Simulation summary

AuCrF7 [P-1] was studied in r2SCAN+U+rVV10 (remark: the magnetic order is undecided), where its magnetization M equals 0.22 Bohr magnetons per atom. Al<sub>2</sub>Co<sub>5</sub>Te<sub>3</sub> [P-3m1, #164] was studied in r2SCAN+rVV10 (remark: the magnetic order is undecided), where its maximum on-site magnetic moment equals 2.16 μ_B, its volume magnetization μ<sub>0M</sub> equals 0.54 T, its spin polarization ratio at the Fermi energy (absolute value) equals 67 % and its energy of the lowest non-ferromagnetic order relative to the ferromagnetic state equals 0.0 meV per magnetic atom.